Calculated properties

Formula & Symmetry & Functional & Result & experiment \\
\hline
monoclinic dithionitronium hexafluoroarsenate ((NS$_{2}$)(AsF$_{6}$)) & C2/m & r²SCAN+D4 & ρ$_{calc}$ 2.76 g/cm³; energy relative to competing phases 76 meV/atom & density = 2.66 g/cm³ (monoclinic, single crystal, 293 K, X-ray density, X-ray diffraction) \\
tetragonal SrPdSi$_{3}$ & I4mm & GGA-PBE & ρ$_{calc}$ 4.90 g/cm³; energy relative to competing phases -46 meV/atom; crystal binding energy relative to isolated atoms 4.33 eV atom⁻¹; density of states at the Fermi level 0.34 per eV per atom & - \\
monoclinic LiV$_{2}$O$_{4}$ & P2/m & r²SCAN+U & ρ$_{calc}$ 4.46 g/cm³; energy relative to competing phases 126 meV/atom; density of states at the Fermi level 0.05 per eV per atom & - \\
K2CrS2 & Immm & GGA-PBE & ρ$_{calc}$ 2.52 g/cm³; energy relative to competing phases 79 meV/atom; crystal binding energy relative to isolated atoms 3.28 eV atom⁻¹ & - \\
orthorhombic Tl$_{2}$CuCoCl$_{6}$ & Cmc2$_{1}$ & r²SCAN+U & ρ$_{calc}$ 5.22 g/cm³; energy relative to competing phases 34 meV/atom & - \\
orthorhombic Cs$_{2}$LiI$_{3}$ & Cmcm & r²SCAN+rVV10 & ρ$_{calc}$ 4.16 g/cm³; energy relative to competing phases 1 meV/atom; crystal binding energy relative to isolated atoms 2.91 eV atom⁻¹ & - \\
orthorhombic CsAgCrTe$_{2}$ & Cccm & r²SCAN & ρ$_{calc}$ 5.60 g/cm³; energy relative to competing phases 25 meV/atom; crystal binding energy relative to isolated atoms 2.94 eV atom⁻¹ & - \\
Rh2NbIn & Fm-3m & GGA-PBE & ρ$_{calc}$ 10.36 g/cm³; energy relative to competing phases 68 meV/atom; crystal binding energy relative to isolated atoms 5.54 eV atom⁻¹; density of states at the Fermi level 1.50 per eV per atom & - \\